First-principles data

| formula | system | theory | remark | Fermi level above the amorphous Si$_{3}$N$_{4}$ VBM at which charge states +2 and +1 have equal formation energy [eV] | Fermi level above the amorphous Si$_{3}$N$_{4}$ VBM at which charge states +1 and 0 have equal formation energy [eV] | Fermi level above the amorphous Si$_{3}$N$_{4}$ VBM at which charge states 0 and -1 have equal formation energy [eV] |
|---|---|---|---|---|---|---|
| V_O near the SiO$_{2}$/Si$_{3}$N$_{4}$ interface | within a-SiO$_{2}$, 2.7 Å beyond interface 1, first shell of 2 Si | TASK | one site in one model; the same calculation in HSE06 missed its lab check | 0.28 | 0.24 | 3.51 |